Simulation summary

* amorphous Hf33Al30Y24Ta13 oxide: r²SCAN+rVV10 (remark: a learned potential made the glass) κ_min (Cahill-Pohl, 300 K) 1.0 W/m·K, glass-limit thermal conductivity from Cahill's formula for T ≫ ΘD 1.1 W/m·K, speed of sound (longitudinal) 5.23 km s⁻¹, shear-wave velocity VS 2.81 km s⁻¹
* amorphous Si0.54Ca0.46O1.32N0.147: r²SCAN with HSE06's shift (remark: a learned potential made the glass) calculated optical band gap (Tauc) 5.688 eV, refractive index at 633 nm 1.687